a-As–Sb–Se (23 at.% As, 34 at.% Sb and 43 at.% Se)
functional: r²SCAN+rVV10
remark: a learned potential made the glass
vibrational specific heat (harmonic, T = 100 K): 0.202 J/g·K
vibrational specific heat (harmonic, T = 150 K): 0.234 J/g·K
vibrational specific heat (harmonic, T = 200 K): 0.248 J/g·K
vibrational specific heat (harmonic, T = 250 K): 0.255 J/g·K
vibrational specific heat (harmonic, T = 300 K): 0.259 J/g·K
vibrational specific heat (harmonic, T = 400 K): 0.264 J/g·K

a-WIrB (atomic ratio W:Ir:B = 50:10:40)
functional: DFT-r2SCAN
remark: a learned potential made the glass
vibrational specific heat (harmonic, T = 500 K): 0.197 J/g·K
vibrational specific heat (harmonic, T = 600 K): 0.202 J/g·K

a-Ga–Ge–Se (12 at.% Ga, 24 at.% Ge and 64 at.% Se)
functional: r²SCAN+rVV10
remark: a learned potential made the glass
vibrational specific heat (harmonic, T = 100 K): 0.218 J/g·K
vibrational specific heat (harmonic, T = 150 K): 0.265 J/g·K
vibrational specific heat (harmonic, T = 200 K): 0.288 J/g·K
vibrational specific heat (harmonic, T = 250 K): 0.301 J/g·K
vibrational specific heat (harmonic, T = 300 K): 0.308 J/g·K
vibrational specific heat (harmonic, T = 400 K): 0.316 J/g·K

amorphous In73Sn27 oxide
functional: r²SCAN+rVV10
remark: a learned potential made the glass
vibrational specific heat (harmonic, T = 100 K): 0.162 J/g·K
vibrational specific heat (harmonic, T = 150 K): 0.236 J/g·K
vibrational specific heat (harmonic, T = 200 K): 0.292 J/g·K
vibrational specific heat (harmonic, T = 250 K): 0.333 J/g·K
vibrational specific heat (harmonic, T = 300 K): 0.363 J/g·K
vibrational specific heat (harmonic, T = 400 K): 0.399 J/g·K